compound, space group, system, method, result, expt.
Li2TeCl6, P-31m, -, r2SCAN+rVV10, layer electron affinity 4.31 eV; layer thickness between outermost nuclei 2.85 Å; layer strain when freed 0.0 %; layer spacing in the crystal 5.87 Å; shortest contact between layers 3.71 Å, -
Ti2La3O7, I4/mmm, "(101) facet, O termination above La, O and TiO", DFT (r2SCAN), work function 1.6 eV, -
Cr4KO8, I4/m, -, DFT (r2SCAN), magnetisation 0.75 T; spin polarisation at Fermi level 100 %, saturation moment per atom 0.68 μB
Fe2TbSi2, I4/mmm, "(101) facet, a half-occupied layer of Tb termination above Fe", DFT (r2SCAN), work function 3.2 eV, -